Simulation summary

At the PBE level, tetragonal Tl₂HgI₄ (I4̄) shows a magnetic moment of 0.00 μB/atom. At the r2SCAN level, TaGaAl2 (I4/mmm) shows a resistivity at 300 K of 21.1 μΩ cm. At the a fit to the RPA's screening (on r²SCAN's bands) level, HgI2 (I-42d) shows an inverse range of the screening of 1.13 Å⁻¹. According to G0W0@r²SCAN, KH2AsO4 (Fdd2) has a least direct gap by G0W0 from r2SCAN of 7.73 eV and an excess of the least direct gap over the band gap by G0W0 from r2SCAN of 0.00 eV. At the r2SCAN level, orthorhombic Be₂VN₃ (Cmc2₁) shows a formation energy of -1.09 eV/atom. At the r²SCAN+rVV10 level, monoclinic strontium metaphosphate (P2₁/c) shows a magnetic moment of 0.00 μB/atom. According to the Bethe-Salpeter equation (on r²SCAN's bands), Sc2O2S (P63/mmc) has a total oscillator strength of the first bright exciton of 0.99 per nm³, a height of the lowest singlet exciton above the lowest triplet of 23.7 meV, a best-polarised oscillator strength of the first bright exciton of 1.5 per nm³, a binding energy of the lowest singlet exciton by the Bethe-Salpeter equation of 0.280 eV and a separation of the first bright exciton from the lowest singlet of 7 meV. At the HSE06 level, hexagonal yttrium metaborate (P6̄c2) shows a computed band gap of 6.05 eV.